Calculated properties

formula, space group, system, functional, remark, result
Al2PAs, P3m1, "(0001) biaxial strain, ε = -0.75%", PBEsol, without LO-TO splitting, maximum zone-center phonon frequency (no LO-TO splitting) 462 cm⁻¹
WMoTe4, Cm, -, WC, -, calculated smallest direct gap 0.942 eV
MgSnCSe, R3m, -1.6% uniaxial strain along [11-20], PBEsol, -, lattice parameter a 3.853 Å; unit cell dimension c 20.27 Å; D_calc 4.526 g/cm³; average nearest-neighbor distance 2.244 Å; minimum first-shell distance around Sn 2.016 Å; maximum first-shell bond length around tin 2.016 Å
Cs4PtPd, R-3m, -, PBEsol, -, min. optical phonon freq. at Γ (imag. as negative) 28.35 cm⁻¹